First-principles data

Crystal  Symmetry  System  Method  Remark  Result
Cs₂InBiI₆  R3, no. 146  -  r²SCAN  -  hole effective mass (harmonic mean over directions) 0.062 m₀
Cs₅AgAs₂  R3̄m, no. 166  -  PBEsol+D3(BJ)  -  hole effective mass (harmonic mean over directions) 0.627 m₀
AgBi₃O₆  P2/m, no. 10  in the CuBi₃O₆ lattice  optB88-vdW+U  doubtful  hole effective mass (harmonic mean over directions) 3.142 m₀
Ca2CdO3  Immm  -  r²SCAN+D3(BJ)  doubtful  hole effective mass (harmonic mean over directions) 1.145 m₀
H₈TiP₂F₆  P3̄m1, no. 164  -  SG4  doubtful  hole effective mass (harmonic mean over directions) 8.496 m₀
C₁₂H₄N₂O₂  P1̄, no. 2  -  SG4  doubtful: the gap is so narrow that the bands may be inverted  hole effective mass (harmonic mean over directions) 3.285 m₀
C₃H₂₀N₄Te₁₀  Fmm2, no. 42  -  HSE06+D3  doubtful  hole effective mass (harmonic mean over directions) 3.571 m₀
C₄H₁₂Br₄FeP  F4̄3m, no. 216  at 1.5 GPa  r²SCAN+D3(BJ)  -  hole effective mass (harmonic mean over directions) 0.934 m₀; maximum local spin moment 3.836 Bohr magnetons
C₂₀H₁₈  C2, no. 5  (001)-plane biaxial strain: +3.6%, cell clamped out of plane  HLE16  -  hole effective mass (harmonic mean over directions) 6.027 m₀
Ga₂Sc₃N₅  C2/m, no. 12  under biaxial strain of +1% in the (010) plane  r²SCAN  -  hole effective mass (harmonic mean over directions) 0.480 m₀; E(ε) − E(0) 2.565 meV per atom; mean in-plane stress σ∥ (positive = tensile) 3.950 GPa
Al₃GaNPAs₂  Cm, no. 8  -  HSE  doubtful  hole effective mass (harmonic mean over directions) 0.317 m₀
C9H4IN3S2  P21/c  -  rVV10  doubtful: it relaxed to a cell whose proportions differ from the given one's by over 8%  hole effective mass (harmonic mean over directions) 5.832 m₀; Hill-averaged shear modulus GH 3.84 GPa; modulus of elasticity (Hill average) 10.54 GPa; Poisson's ratio (Voigt–Reuss–Hill average) 0.371
Pb4GaNbO8  Cmmm  at 2 GPa  r²SCAN  -  hole effective mass (harmonic mean over directions) 0.454 m₀
Rh₄Sb₄SeS₃  R3, no. 146  (0001)-plane biaxial strain: +3%, cell clamped out of plane  GGA-PBEsol  -  hole effective mass (harmonic mean over directions) 0.390 m₀; E(ε) − E(0) 30.55 meV per atom; mean in-plane stress σ∥ (positive = tensile) 8.369 GPa
KMgCuS₂  P2/c, no. 13  -  PBEsol+D3(BJ)  -  hole effective mass (harmonic mean over directions) 1.375 m₀
C₈H₈N₂O₂  C2/c, no. 15  at 3 GPa  r²SCAN+rVV10  doubtful  hole effective mass (harmonic mean over directions) 2.729 m₀